r2SCAN predicts that the (001) facet of V₈MoCr₂ (space group C2/m) has a specific surface energy of 2.74 J/m^2.
r2SCAN gives SrNb₄O₆ (space group P4/mmm) a computed band gap of 0.00 eV.
r2SCAN gives the (010) facet of Hg₂BeTe₃ (space group Imm2) a specific surface energy of 0.17 J/m^2.
r2SCAN gives Heusler Co₂TaGa a density of 11.87 g/cc, an energy above the convex hull of competing phases of -112 meV atom⁻¹, an atomisation energy per atom of 5.40 eV/atom and a total density of states (TDOS) at EF of 0.18 per eV per atom.
r2SCAN+rVV10 gives HgCd₃Te₄ (space group I4̄2m) a shear modulus G of 14 GPa and a modulus of elasticity in tension of 37 GPa.
r2SCAN gives ZrNiIr (space group P6₃/mmc) a bulk modulus K of 221 GPa.
HSE06 gives AgTa₂F₁₂ (space group P1̄) a computed band gap of 3.19 eV.
r2SCAN predicts that the (100) surface of Na13Pb2 (space group P-1) has a specific surface energy of 0.29 J/m^2.
r2SCAN gives the (001) surface of Nd2ThSi4 (space group Immm) a specific surface energy of 0.89 J/m^2.
r2SCAN gives the (013) surface of ThRuSi2 (space group P21/m) a specific surface energy of 1.64 J/m^2.
r2SCAN+rVV10 gives Cd₈Te₇S (space group P4̄2m) a density of 5.69 g/cc, an energy above the convex hull of competing phases of 12 meV atom⁻¹ and an atomisation energy per atom of 2.49 eV/atom.
r2SCAN gives Fe3Pt4Al (space group Pmmm) a formation energy from the elements of -0.51 eV/atom.
r2SCAN gives Ca(SH)₂ (space group Pnnm) a density of 1.81 g/cc, an energy above the convex hull of competing phases of 17 meV atom⁻¹ and an atomisation energy per atom of 3.60 eV/atom.
r2SCAN+U predicts that NiAlW₂O₈ (space group P1) has a bulk modulus K of 205 GPa.
HSE06 predicts that Ra₃CaN₂F₂ (space group Cm) has a computed band gap of 1.87 eV.
r2SCAN+rVV10 predicts that Ca₂BiO₂(AsO₄) (space group Cmc2₁) has a magnetic moment of 0.00 μB per atom.
r2SCAN gives Hg₂Ru₂O₇ pyrochlore a largest local moment of 1.30 μ_B, a μ_0M_s of 0.00 T and an energy change from FM to the most stable non-FM ordering of -119 meV per magnetic atom.
r2SCAN+D4 predicts that the (10-17) surface of pilsenite (Bi4Te3) (space group R-3m) has a WF of 4.12 eV.
PBEsol gives the (100) surface of Ti4Ni4Ge7 (space group I4/mmm) (no spin) a specific surface energy of 1.61 J/m^2.
r2SCAN predicts that the (210) facet of TaCoB₂ (space group Pnma) (nonmagnetic calculation) has a specific surface energy of 2.88 J/m^2.
r2SCAN predicts that HgAs₂ (space group I4₁22) has a mean atomic volume of 26.0 Å³ per atom.
r2SCAN predicts that the (213̄0) facet of C14 TiZn₂ has a specific surface energy of 1.83 J/m^2.
r2SCAN+rVV10 predicts that orthorhombic MgGeN₂ has a fully quasi-harmonic mean linear thermal expansivity at T = 300 K computed with r2SCAN of 4.2 ppm/K and a fraction of the positive contribution to thermal expansion canceled by modes with negative Grüneisen parameters at 300 K (r2SCAN) of 4 %.
r2SCAN gives TiGeSb (space group P4/nmm) a bulk modulus K of 107 GPa.